First-principles data

Within TPSS, Na6AsPS8 (space group Pm, #6) is found to have a median of the optical transition energies of 7.143 eV. A Pd_{Pt} center (next to 12 Pt) in MgPt7 (space group Fm-3m, #225) (1 out of 28) was studied in r2SCAN meta-GGA, where its unit-cell parameter a equals 7.865 Å, its mean distance between the dopant and its 12 nearest neighbours equals 2.780 Å and its lattice volume change on a per-atom basis equals -0.093 %. The (100) surface of LaTiGe (space group P4/nmm) (4.1 Å film) was studied in MACE-MPA-0 (machine-learned potential), where its specific surface energy equals 1.07 J m⁻². Within HSE06 hybrid DFT, a neutral Vac_{Zn} center (13-fold site) in BaLa2Zn3 (space group P4/mmm, #123) (24-atom supercell, referenced to the pure elements) (remark: doubtful: it includes the strain energy of another functional's geometry) is found to have a formation energy of 0.86 eV. Within DFT-LDA, HgSnAs2 (space group I-42d, #122) is found to have a calculated gap between the highest occupied and lowest unoccupied levels of 0.018 eV. Within DD-r2SCANH, a S_{Br} center in TaCl3Br (space group Immm, #71) (1 out of 8) is found to have a calculated width of the largest electronic gap close to E_F of 2.528 eV, a calculated gap between the highest occupied and lowest unoccupied levels of 2.528 eV, a total spin magnetic moment of the cell of 1 μ_B and a highest spin magnetic moment among all atomic sites of 0.365 μ_B. InGaS2 (space group C2/c, #15) was studied in r2SCAN-L, where its m_e* equals 0.32 m_0. A neutral Ga_{In} center (site 2 of 6) in In6GaP6Sb (space group Cm, #8) (42-atom supercell, referenced to the pure elements) was studied in PET-OMAD-S (machine-learned potential), where its formation energy equals -0.25 eV. Within DFT (PBEsol), a Pt_{Co} center in Fe6CoNi5 (space group P4/mmm, #123) (1 out of 4) is found to have a D(E) averaged from about 0.4 eV below to about 0.4 eV above E_F of 0.946 states/eV per atom, a near-E_F spin polarization of -19.87 %, a total spin magnetic moment of the cell of 78.38 μ_B and a highest spin magnetic moment among all atomic sites of 2.608 μ_B. BeZnGe2As4 (space group I-4, #82) was studied in HSE06 hybrid DFT, where its heat of formation equals -0.25 eV/atom. Within r2SCAN meta-GGA, the (11-20) facet of LaPdAuIn (space group R3m, #160) (t_film = 9.4 Å) is found to have a mean nearest-neighbour (NN) spacing of 2.824 Å, a film thickness (nucleus to nucleus) of 7.212 Å and a shortest interatomic distance of 2.693 Å. Within MACE-MPA-0+D3(BJ) (machine-learned potential), WSeS (space group Cm, #8) is found to have a B_0 of 60 GPa. The (100) surface of Au8Sb (space group I4/mmm) (8.9 Å film) was studied in SevenNet-l3i5 (machine-learned potential), where its specific surface energy equals 0.74 J m⁻². A neutral Sr vacancy in SrZn2GeSi (space group I4mm) (25-atom cell) was studied in DFT (PBEsol), where its D(E) averaged from about 0.4 eV below to about 0.4 eV above E_F equals 0.224 states/eV per atom. Sb4As2S3 (space group C2/m, #12) was studied in SevenNet-l3i5 (machine-learned potential) (remark: doubtful: it relaxed to a cell whose proportions differ from the given one's by over 8%), where its heat of formation equals -0.11 eV/atom. A neutral Sb_{Sn} center in SnSbTe3 (space group P-1, #2) (supercell of 30 atoms) was studied in DFT-LDA, where its D(E) averaged from about 0.4 eV below to about 0.4 eV above E_F equals 0.416 states/eV per atom.